DFT results

With vdW-DF2, we obtain for a neutral arsenic vacancy defect in GaBAs2 in I-42d (vs. pure elements, 64 atoms/cell) (remark: doubtful: it includes the strain energy of another functional's geometry) a defect formation enthalpy ΔH_f of 2.2 eV.
Calculations on neutral ruthenium on the lanthanum site (site 4 of 8) in La4RuGa2 in P1 (vs. pure elements, 28 atoms/cell) with HSE06 hybrid DFT (remark: doubtful: it includes the strain energy of another functional's geometry) yield a defect formation enthalpy ΔH_f of 1.2 eV.
With MACE-MPA-0 (machine-learned potential), we obtain for a neutral B vacancy in Nb3Ru5B2 in P4/mbm (40-atom cell, from the pure elements) a defect formation enthalpy ΔH_f of 1.8 eV.
With r2SCAN meta-GGA, we obtain for neutral interstitial hydrogen in CaSc2In9 in P4/mmm (vs. pure elements, 24 atoms/cell) a defect formation enthalpy ΔH_f of 0.5 eV.